First-principles data

Within PBE+D3(BJ), TaPt₄S₁₀ (C2/m) (ε_biax = -1% in the (100) plane) is found to have an a-axis lattice constant of 21.05 Å, a lattice parameter b of 3.505 Å, a unit cell dimension c of 7.843 Å, a calculated density of 7.878 g/cm3, a mean nearest-neighbour (NN) spacing of 2.395 Å and a min. S–1NN distance of 2.374 Å.